Computed values

- pristine TiN(100), MoO2Cl2 adsorbed on a full inhibitor layer of 1-octanethiol (bound by OctSH → C8H17S* + ½ H2; 5.6 per nm²), 1.78 nm² cell, gas at 10 Pa: transition-state theory on rev-vdW-DF2//r2SCAN+rVV10 (remark: not checked against measurements; its electronic state is in doubt; with estimated vibrations) log10(equilibrium coverage) of the molecularly adsorbed species at 400 °C, as a fraction of sites and with reactions neglected -11.1
- bare Cu(111), reaction Ru(tmm)(CO)3 → Ru(tmm)(CO)2* + CO* (Ru(tmm)(CO)3 = tricarbonyl(trimethylenemethane)ruthenium) at a full inhibitor layer of octylphosphonic acid (bound by OctPO3H2 → PC8H18O3* + ½ H2; 5.4 per nm²), 1.48 nm² cell, gas at 10 Pa: transition-state theory on r2SCAN+rVV10 (remark: not checked against measurements; a surface atom is drawn up, over an unknown barrier; from a constrained structure, not a true saddle; the final products' energy is unknown; the inhibitors move aside, over an unknown barrier; with estimated vibrations) log10 of the net rate per site in s⁻¹ at 150 °C, ignoring competing reactions -75.5, log10 of the net rate per site in s⁻¹ at 250 °C, ignoring competing reactions -61.3, log10 of the net rate per site in s⁻¹ at 350 °C, ignoring competing reactions -51.6
- clean W(110), reaction HfCl4 → HfCl3* + Cl* at a full inhibitor layer of octylphosphonic acid (bound by OctPO3H2 → PC8H18O3* + ½ H2; 5.4 per nm²), 1.48 nm² cell, gas at 10 Pa: transition-state theory on r2SCAN+rVV10 (remark: not checked against measurements; a higher saddle may lie on the way; from a constrained structure, not a true saddle; includes a rearrangement of the surface; other bonds change too; the inhibitors move aside, over an unknown barrier; with estimated vibrations) log10(k_−1/s⁻¹) for the reverse step at 250 °C -6.4
- methylated a-SiO2 slab modeling SiOCH, bearing 2.8 Si-CH3 groups and 1.4 OH groups per nm², reaction C4H11O3Si* + H2 → Si(nBu)(OH)3 + H* at a full inhibitor layer of butyltrihydroxysilane (bound by Si(nBu)(OH)3 → SiC4H11O3* + H*; 2.8 per nm²), 1.45 nm² cell: r2SCAN+rVV10 (remark: one patch of a glass that a learned potential made; the slab may have a lower form) product-state length of the newly formed H–Si bond 1.48 angstrom
- clean Ru(0001), reaction Hf(MeCp)2Me2 → C14H19Hf* + H* (by C-H scission; Hf(MeCp)2Me2 = dimethylbis(methylcyclopentadienyl)hafnium) at a full inhibitor layer of butanethiol (bound by BuSH → C4H9S* + ½ H2; 5.7 per nm²), less one molecule per cell,, 1.57 nm² cell, gas at 10 Pa: transition-state theory on optB88-vdW//r2SCAN+rVV10 (remark: not checked against measurements; assumes that the H is carried off; with estimated vibrations) log10 of the net rate per site in s⁻¹ at 150 °C, ignoring competing reactions -13.9, log10 of the net rate per site in s⁻¹ at 250 °C, ignoring competing reactions -11.9, log10 of the net rate per site in s⁻¹ at 350 °C, ignoring competing reactions -10.5
- monoclinic HfO2(-111) hydroxylated to 2.3 OH/nm² at terminal sites and 2.3 OH/nm² at bridging sites, reaction O-H* + RuO4 → O-RuO3(OH)*, 1.31 nm² cell: r2SCAN+rVV10 (remark: the reference surface relaxed to a lower form; the surface rearranged as it relaxed) partial charge of the reacting H atom at the transition state from Bader analysis 0.61 e, partial charge of the reacting Ru atom at the transition state from Bader analysis 2.42 e